Simulation summary

Ca2PbS3 [Cmcm] | r²SCAN+rVV10 | max(⟨me*⟩, ⟨mh*⟩) 0.28 m₀
HgCd3As2Br2 [P2/m] | r²SCAN+rVV10 | max(⟨me*⟩, ⟨mh*⟩) 0.43 m₀